Computed values

TiGaAl (space group I41/amd) | r2SCAN | modulus of elasticity in shear: 83 GPa | E-modulus: 202 GPa
MgZr(BO3)2 (space group R-3) | r2SCAN | modulus of elasticity in shear: 82 GPa | E-modulus: 209 GPa
Ag2HgSiS4 (space group I-42m) | r2SCAN | modulus of elasticity in shear: 17 GPa | E-modulus: 46 GPa
Hg2Zn2TeSe3 (space group C2) | r2SCAN+rVV10 | modulus of elasticity in shear: 20 GPa | E-modulus: 53 GPa
MnIr4 (space group I4/m) | PBEsol | modulus of elasticity in shear: 207 GPa | E-modulus: 513 GPa
Co2ZnSi (space group P4/mmm) | r2SCAN | modulus of elasticity in shear: 107 GPa | E-modulus: 273 GPa
Tl3BS3 (space group P21/m) | r2SCAN+rVV10 | modulus of elasticity in shear: 9 GPa | E-modulus: 23 GPa
hexagonal Sc3In | r2SCAN | modulus of elasticity in shear: 43 GPa | E-modulus: 106 GPa